First-principles data

Q: What does HSE06 on r²SCAN geometries give for an H on metal at an O vacancy holding one H (charge +1) in low-density amorphous structure of InGaZnO4 at 5.53 grams per cubic centimetre (remark: such values missed their lab check, which had only other elements; a learned potential made the glass; some sites aren't minima in HSE06; some sites include a lasting rearrangement of the glass)?
A: The mean abs(C_Q) for ²H over 24 sites is 0.063 MHz, the minimum magnitude of the ²H quadrupolar coupling constant C_Q over 24 sites is 0.032 MHz, the max abs(C_Q) for ²H over 24 sites is 0.083 MHz, the ²H C_Q magnitude std. dev. (1σ, 24 sites) is 0.014 MHz, the size of the quadrupole coupling C_Q of ²H (mean over the 7 sites where it's bonded to 1 Ga and 1 Zn) is 0.069 MHz and the size of the quadrupole coupling C_Q of ²H (mean over the 5 sites where it's bonded to 2 In) is 0.054 MHz.